Calculations on V substituting for Ti in rutile TiO2 (P42/mnm) (1 in 8) with r2SCAN meta-GGA yield a net spin moment of the cell of 1 μB and a largest spin moment on one atom of 0.795 μB. Calculations on a sheet of epsilon-MoO3 (3 layers) with PBE0@PBE yield a computed band gap of 4.00 eV. When bulk MoO3 (Pnma) is measured, the band gap is 2.9 eV. Calculations on the (0 1 0) facet of orthorhombic NiGe (Pnma) (3.4 Å film) with GGA-PBEsol yield a density of states within about 0.4 eV of the Fermi level of 0.647 states/eV per atom. With SevenNet-0 (machine-learned potential), we obtain for neutral V_{Nb} in a sheet of niobium sulfide NbS2 (36-atom cell, S-rich) a formation energy of 1.37 eV. Calculations on the (0001) facet of Ni2In3 intermetallic (P-3m1) (21.5 Å film) with r2SCAN+SOC yield a computed band gap of 0.00 eV. Calculations on the (001) surface of FeB (Cmcm) (4.4 Å film) with GGA-PBEsol yield a mean distance to the nearest neighbour of 1.929 Å, a distance between the film's outermost nuclei of 2.890 Å and a shortest distance between two atoms of 1.802 Å. Calculations on Ge substituting for As in TlBPAs (R3m) (14.3% Ge) with GGA-PBE yield a density of states within about 0.4 eV of the Fermi level of 0.169 states/eV per atom. Calculations on the (11-20) facet of Pb2SnS2Se (P3m1) (6.4 Å film) with WC (remark: doubtful: it includes the strain energy of another functional's geometry) yield a surface energy of 0.57 J/m². With SevenNet-l3i5 (machine-learned potential), we obtain for neutral H_{i} in sodium iodide NaI (Fm-3m) (32-atom cell, Na-rich) a formation energy of 1.86 eV. With PBE+D3(BJ), we obtain for the (11-20) facet of indium gallium aluminum arsenide In2GaAl2As5 (R3m) (4.1 Å film) an ionization energy of 5.27 eV. Calculations on the (100) surface of TiSi (Cmmm) (9.0 Å film) with GGA-PBEsol yield a surface energy of 1.78 J/m². Calculations on the (1 1 0) facet of Heusler TiCo2Sn (Fm-3m) (6.4 Å film) with GGA-PBE (remark: doubtful: it includes the strain energy of another functional's geometry) yield a surface energy of 1.70 J/m². Calculations on MgCoO2 (Pmn21) with r2SCAN meta-GGA (remark: not the ground state; doubtful: it includes the strain energy of another functional's geometry) yield a formation energy of -1.96 eV per atom. With GGA-PBEsol, we obtain for the (10-10) surface of TaN (P-62m) (7.5 Å film) a work function of 4.38 eV. When TaN (phase not stated) is measured, the work function is 4.3 eV (film, approximate, gate metal). With GGA-PBEsol, we obtain for Pb_{Ga} (6-fold site) in gallium aluminum oxide GaAlO3 (Cm) (1 in 6) a lattice constant a of 12.22 Å, a lattice constant b of 3.040 Å, a lattice constant c of 5.807 Å, a mean distance from the doped site to its 6 nearest neighbours of 2.284 Å and a change in volume per atom of 4.687 %. Calculations on neutral V_{Li} in lithium palladium antimonide LiPd2Sb (Fm-3m) (32-atom cell) with GGA-PBEsol yield a density of states within about 0.4 eV of the Fermi level of 0.456 states/eV per atom.